Simulation summary

PBEsol run on ordered Ta0.2Nb0.8Ru (space group P4/m) finished: C33 = 391.5 GPa, C44 = 73.07 GPa, Poisson's ratio (Hill) = 0.383, longitudinal wave velocity of the polycrystalline aggregate = 5.486 km/s, polycrystalline transverse sound velocity = 2.392 km/s, elastic-constant Debye temperature T_D = 322.3 K
PBEsol run on Zr2Sn (space group P4/nmm) finished: C33 = 214.0 GPa, C44 = 45.68 GPa, Poisson's ratio (Hill) = 0.362
PBEsol run on MoGeSi (space group P4/mmm) finished: C33 = 436.0 GPa, C44 = 180.7 GPa, Poisson's ratio (Hill) = 0.170, longitudinal wave velocity of the polycrystalline aggregate = 7.403 km/s, polycrystalline transverse sound velocity = 4.668 km/s, elastic-constant Debye temperature T_D = 633.5 K
PBEsol run on TiNi2 (space group P63/mmc) finished: C33 = 353.4 GPa, C44 = 43.63 GPa, Poisson's ratio (Hill) = 0.341, longitudinal wave velocity of the polycrystalline aggregate = 6.292 km/s, polycrystalline transverse sound velocity = 3.091 km/s, elastic-constant Debye temperature T_D = 450.4 K
PBEsol run on Zr2Rh2In (space group P4/mbm) finished: C33 = 209.4 GPa, C44 = 65.30 GPa, Poisson's ratio (Hill) = 0.343, longitudinal wave velocity of the polycrystalline aggregate = 5.007 km/s, polycrystalline transverse sound velocity = 2.448 km/s, elastic-constant Debye temperature T_D = 310.8 K
HSE06 run on Nb5V3C3N5 (space group P3m1) finished: C33 = 872.7 GPa, C44 = 159.4 GPa, Poisson's ratio (Hill) = 0.243
r2SCAN run on Hf2PtNiSi2 (space group R3m) finished: C33 = 292.8 GPa, C44 = 79.83 GPa, Poisson's ratio (Hill) = 0.291, longitudinal wave velocity of the polycrystalline aggregate = 5.087 km/s, polycrystalline transverse sound velocity = 2.760 km/s, elastic-constant Debye temperature T_D = 354.4 K
PBEsol run on YSi2TaO8 (space group I-4m2) finished: C33 = 485.5 GPa, C44 = 94.33 GPa, Poisson's ratio (Hill) = 0.302, longitudinal wave velocity of the polycrystalline aggregate = 7.809 km/s, polycrystalline transverse sound velocity = 4.160 km/s, elastic-constant Debye temperature T_D = 622.2 K
PBEsol run on RuNi4Al5 (space group P4/m) finished: C33 = 258.2 GPa, C44 = 126.8 GPa, Poisson's ratio (Hill) = 0.295, longitudinal wave velocity of the polycrystalline aggregate = 6.751 km/s, polycrystalline transverse sound velocity = 3.638 km/s, elastic-constant Debye temperature T_D = 527.2 K
PBEsol run on CaLa2CBi (space group P4/mmm) finished: C33 = 113.5 GPa, C44 = 39.79 GPa, Poisson's ratio (Hill) = 0.231
PBEsol run on HfAg5 (space group P4/mmm) finished: C33 = 152.2 GPa, C44 = 64.87 GPa, Poisson's ratio (Hill) = 0.361, longitudinal wave velocity of the polycrystalline aggregate = 3.818 km/s, polycrystalline transverse sound velocity = 1.778 km/s, elastic-constant Debye temperature T_D = 230.4 K
PBEsol run on Ta5Mn4Rh (space group P4/mmm) finished: C33 = 363.6 GPa, C44 = 81.25 GPa, Poisson's ratio (Hill) = 0.340, longitudinal wave velocity of the polycrystalline aggregate = 5.147 km/s, polycrystalline transverse sound velocity = 2.537 km/s, elastic-constant Debye temperature T_D = 350.1 K
rVV10 run on Sc2SnO2 (space group I4/mmm) finished: C33 = 108.2 GPa, C44 = 9.90 GPa, Poisson's ratio (Hill) = 0.329
PBEsol run on Mg3TiRh4 (space group R-3m) finished: C33 = 263.7 GPa, C44 = 68.17 GPa, Poisson's ratio (Hill) = 0.293, longitudinal wave velocity of the polycrystalline aggregate = 5.663 km/s, polycrystalline transverse sound velocity = 3.064 km/s, elastic-constant Debye temperature T_D = 417.9 K
PBEsol run on RhZn2Ga (space group P63/mmc) finished: C33 = 179.9 GPa, C44 = 35.35 GPa, Poisson's ratio (Hill) = 0.351, longitudinal wave velocity of the polycrystalline aggregate = 4.765 km/s, polycrystalline transverse sound velocity = 2.285 km/s, elastic-constant Debye temperature T_D = 310.7 K
HSE06 run on NbW4AlN6 (space group P3m1) finished: C33 = 592.7 GPa, C44 = 55.42 GPa, Poisson's ratio (Hill) = 0.397
PBEsol run on Ta3Nb4CN6 (space group P3m1) finished: C33 = 824.8 GPa, C44 = 213.8 GPa, Poisson's ratio (Hill) = 0.230
PBEsol run on ZrInTe (space group I4/mmm) finished: C33 = 158.6 GPa, C44 = 50.48 GPa, Poisson's ratio (Hill) = 0.260, longitudinal wave velocity of the polycrystalline aggregate = 4.493 km/s, polycrystalline transverse sound velocity = 2.558 km/s, elastic-constant Debye temperature T_D = 296.6 K
PBEsol run on Y3RhAl3Sn2 (space group P-62m) finished: C33 = 168.4 GPa, C44 = 85.08 GPa, Poisson's ratio (Hill) = 0.221, longitudinal wave velocity of the polycrystalline aggregate = 5.317 km/s, polycrystalline transverse sound velocity = 3.180 km/s, elastic-constant Debye temperature T_D = 378.6 K
PBEsol run on Nb4NiInC2 (space group P-6m2) finished: C33 = 313.2 GPa, C44 = 64.28 GPa, Poisson's ratio (Hill) = 0.319, longitudinal wave velocity of the polycrystalline aggregate = 6.087 km/s, polycrystalline transverse sound velocity = 3.136 km/s, elastic-constant Debye temperature T_D = 431.1 K
PBEsol run on Sc4HfN4 (space group R-3m) finished: C33 = 290.7 GPa, C44 = 65.31 GPa, Poisson's ratio (Hill) = 0.241, longitudinal wave velocity of the polycrystalline aggregate = 7.051 km/s, polycrystalline transverse sound velocity = 4.117 km/s, elastic-constant Debye temperature T_D = 583.2 K
PBEsol run on SrCa2Au3 (space group P4/mmm) finished: C33 = 77.11 GPa, C44 = 25.64 GPa, Poisson's ratio (Hill) = 0.316, longitudinal wave velocity of the polycrystalline aggregate = 3.089 km/s, polycrystalline transverse sound velocity = 1.602 km/s, elastic-constant Debye temperature T_D = 185.4 K
r2SCAN run on Pt4NiCu4 (space group I4/mmm) finished: C33 = 245.2 GPa, C44 = 91.98 GPa, Poisson's ratio (Hill) = 0.371, longitudinal wave velocity of the polycrystalline aggregate = 4.397 km/s, polycrystalline transverse sound velocity = 1.993 km/s, elastic-constant Debye temperature T_D = 282.8 K
PBEsol run on ordered Ba0.5Sr0.5ZnSn (space group P-3m1) finished: C33 = 44.45 GPa, C44 = 29.66 GPa, Poisson's ratio (Hill) = 0.210, longitudinal wave velocity of the polycrystalline aggregate = 3.746 km/s, polycrystalline transverse sound velocity = 2.270 km/s, elastic-constant Debye temperature T_D = 243.9 K
HSE06 run on Sr2Rh3AgSb4 (space group P-4m2) finished: C33 = 133.5 GPa, C44 = 22.67 GPa, Poisson's ratio (Hill) = 0.367
PBEsol run on Sc6TaO12 (space group R-3) finished: C33 = 305.6 GPa, C44 = 69.83 GPa, Poisson's ratio (Hill) = 0.322, longitudinal wave velocity of the polycrystalline aggregate = 7.215 km/s, polycrystalline transverse sound velocity = 3.699 km/s, elastic-constant Debye temperature T_D = 550.3 K
PBEsol run on InBP2 (space group R3m) finished: C33 = 242.6 GPa, C44 = 32.16 GPa, Poisson's ratio (Hill) = 0.299, Vickers hardness (empirical model) = 5.980 GPa, longitudinal wave velocity of the polycrystalline aggregate = 5.626 km/s, polycrystalline transverse sound velocity = 3.011 km/s
r2SCAN run on Y3Ru2Ni (space group P4/mmm) finished: C33 = 188.6 GPa, C44 = 38.21 GPa, Poisson's ratio (Hill) = 0.303, longitudinal wave velocity of the polycrystalline aggregate = 4.784 km/s, polycrystalline transverse sound velocity = 2.541 km/s, elastic-constant Debye temperature T_D = 314.6 K
HSE06 run on TiTa2Ru5Al2 (space group P4/mmm) finished: C33 = 474.0 GPa, C44 = 118.8 GPa, Poisson's ratio (Hill) = 0.258
HSE06 run on CaB2C2 (space group I4/mcm) finished: C33 = 147.0 GPa, C44 = 57.70 GPa, Poisson's ratio (Hill) = 0.209, longitudinal wave velocity of the polycrystalline aggregate = 10.15 km/s, polycrystalline transverse sound velocity = 6.153 km/s, elastic-constant Debye temperature T_D = 921.6 K
PBEsol run on Ba5Sr2 (space group R-3m) finished: C33 = 26.00 GPa, C44 = 5.45 GPa, Poisson's ratio (Hill) = 0.238, longitudinal wave velocity of the polycrystalline aggregate = 2.264 km/s, polycrystalline transverse sound velocity = 1.327 km/s, elastic-constant Debye temperature T_D = 114.4 K
PBEsol run on ordered W0.8Mo0.2C (space group P-6m2) finished: C33 = 969.4 GPa, C44 = 311.8 GPa, Poisson's ratio (Hill) = 0.210